Computed values

- germanium (110) surface, fully hydrogen-terminated with one H per top Ge atom, after adsorbing 2.9 HCl per nm², reaction HCl(g) → HCl(surface, split or whole), surface unit cell of 1.36 nm²: RPA@PBEsol//r²SCAN+rVV10 (remark: r2SCAN+rVV10 missed its lab check on metals; a rebuilt layer, which a real surface needn't reach) mean reaction energy (from zero up to this coverage) -0.15 eV
- tetragonal BaTiO<sub>3</sub>, Ti-site Pd (Pd<sub>Ti</sub>): HSE (remark: the perfect host is probably unstable at 0 K; a further charge may be stable; a lower state may be missing) lowest stable charge -3 e
- alpha-Al<sub>2</sub>O<sub>3</sub> (space group R-3c, No. 167), F–Ga complex (F<sub>O</sub>–Ga<sub>Al</sub>), charge 0, spin 1/2, about C1 symmetry, nucleus: O with 3 Al at 1.82 to 1.92 Å and 1 Ga at 1.94 Å, 1.94 Å from the atom with the most spin: r²SCAN on HSE06 geometries (remark: this charge is never the stable one; in a test radical the isotropic part was over 25% off the all-electron value) isotropic ¹⁷O hyperfine coupling a -120 MHz, axial ¹⁷O hyperfine coupling b (A∥ = a + 2b) -14.9 MHz
- Si2N2O, recoiling O atom, sinoite structure, axes c < b < a, bonded to 2 Si, 200-atom cell at 0 K, kicked about 3° off [001], 79° from pointing at a bonded neighbour, on a line that passes 0.2 Å from the O atom 4.8 Å ahead, one trajectory after a recoil of 17.2 eV: r²SCAN (remark: not checked against measurements; may be off, as a trajectory didn't conserve energy well) potential energy over the perfect crystal's (at the trajectory's highest frame) 14.02 eV
- a-MgAl<sub>2</sub>O<sub>4</sub>, one Kr atom: transition-state theory on r²SCAN on r²SCAN+rVV10 geometries (remark: not checked against measurements; a learned potential made the glass; uncertain by an order of magnitude or more; a real film may be far more permeable; in some cells a lower path may be missing, or the top is approximate, as no saddle converged) log10 of the permeability in mol/(m s Pa) (dilute gas, 25 °C, median over 5 cells) -116.8, log10 of the permeability in mol/(m s Pa) (dilute gas, 200 °C, median over 5 cells) -79.0, log10 of the permeability in mol/(m s Pa) (dilute gas, 400 °C, median over 5 cells) -59.8
- SiH<sub>3</sub>Cl* → SiH<sub>3</sub>* + Cl* step on Si-terminated CoSi<sub>2</sub>(111) at a PF<sub>3</sub> precoverage of 1.8 nm⁻², 1.12 nm² surface supercell: r²SCAN+rVV10//rev-vdW-DF2 (remark: not checked against measurements) reaction energy (each species adsorbed separately) -0.81 eV
- TiN (space group Fm-3m), P trapped at a vacancy of Ti, P next to 3 N, including the vacancy's formation, P taken from P2 gas, removed Ti referred to the pure element: RPBE on rescaled r²SCAN geometries (remark: not checked against measurements) solution energy (without zero-point energy) 5.03 eV, solution energy (with zero-point energy from r2SCAN) 5.07 eV
- clean W(110) surface, Cl atom (bonded to Al, and to W of the surface) of intact adsorbed AlMe2Cl, coverage = 0.88/nm2: PBEsol ΔSCF on r²SCAN+rVV10 geometries (remark: its lab check passed, but had no case like this; at best metastable, as a reacted form is lower) core-level Cl 2p3/2 binding energy (from the Fermi level, calibrated to one measured line) 199.00 eV
- hexagonal La2O3 (space group P-3m1), Hf on La's site next to Hf on La's site, in its lowest form at each charge: HSE (remark: depends on the cell's size; not checked against measurements) lowest principal value of the elastic dipole (positive if it expands the crystal) (charge +2, Fermi level at the valence band top) -12.7 eV, middle principal value of the elastic dipole (positive if it expands the crystal) (charge +2, Fermi level at the valence band top) -11.1 eV, highest principal value of the elastic dipole (positive if it expands the crystal) (charge +2, Fermi level at the valence band top) 2.8 eV
- adsorbate-free NiAl(110), ordered monolayer of the phosphonic acid C18H39O3P (R-PO(OH)2 → RPO3* + H2, R = octadecyl), packing density 4.33 molecules/nm², 1 per supercell: r²SCAN+rVV10 on rev-vdW-DF2 geometries (remark: not checked against measurements) reaction energy per molecule (from the uncoated surface and the gas, negative if favourable) -3.66 eV, work function of the uncoated surface 4.90 eV
- the reaction AlFI3* → AlI3* + F* on Al-terminated D023-ZrAl3(110): RPBE//rev-vdW-DF2 (remark: this method puts whole depositions too far uphill) reaction energy (each species adsorbed separately) -0.51 eV
- clean Si0.5Ge0.5(001)-2×1, band of the Si-H stretch of SiH bonded to two Ge and Si (one mode per cell) at the reacting site after the step SiH3CH3(g) → SiH2CH3* + H* (at the two atoms of one dimer (bare Si and bare Si)), 2.5 nm² cell: rev-vdW-DF2 (remark: the product may have lower forms) harmonic wavenumber 2065 cm-1
- gas-phase ion-pair formation e⁻ + TaCl3(OMe) → TaCl2(OMe)⁺ + Cl⁻ + e⁻: CCSD(T)//ωB97X-D3(BJ) (remark: not checked against measurements) thermochemical threshold energy at 0 K 7.56 eV
- gaseous GeCl3(hfac)⁻, doublet, anion of: trichloro(hexafluoroacetylacetonato)germane: ωB97X-D3(BJ) zero-point energy 1.916 eV
- hexagonal TiB<sub>2</sub> (space group P6/mmm, No. 191), AlB<sub>2</sub>-type, uniaxial tension along [10-10], other stress components relaxed: RPBE true tensile stress (at 1% tensile strain) 5.89 GPa, true tensile stress (at 2.5% tensile strain) 14.1 GPa, true tensile stress (at 5% tensile strain) 26.4 GPa, true tensile stress (at 7.5% tensile strain) 36.6 GPa, true tensile stress (at 10% tensile strain) 44.1 GPa, true tensile stress (at 12.5% tensile strain) 49.1 GPa
- aqueous-phase hydrolysis of the Si-O linkage by H<sub>3</sub>O⁺ in the Si(OH)F<sub>2</sub>-OSiH<sub>3</sub> cluster representing SiO<sub>2</sub>, extra explicit waters: 6, etchant: 1 M, mechanism: associative: LC-ωPBE-D3(BJ)/SMD//B3LYP-D4 (remark: this method missed its lab check; probably too high, as the hydronium must stay beside the bond) Gibbs energy of the reactant complex relative to the separated reactants (25 °C) 26.1 kJ/mol, Gibbs energy of the first transition state relative to the separated reactants (Si-O forms, 25 °C) 51.3 kJ/mol, Gibbs energy of the first intermediate relative to the separated reactants (adduct, 25 °C) 33.1 kJ/mol, Gibbs energy of the second transition state relative to the separated reactants (H transfer, 25 °C) 42.1 kJ/mol, Gibbs energy of the second intermediate relative to the separated reactants (adduct, 25 °C) 33.7 kJ/mol, Gibbs energy of the third transition state relative to the separated reactants (H transfer, 25 °C) 59.0 kJ/mol